Sc$_3$HfZrCN$_4$ [#160], anion: N by r2SCAN meta-GGA -> energy of hydrolysis to NH3 -1.90 eV per H₂O
HfTi$_4$N$_5$ [#87], anion: N by r2SCAN meta-GGA -> energy of hydrolysis to NH3 -1.79 eV per H₂O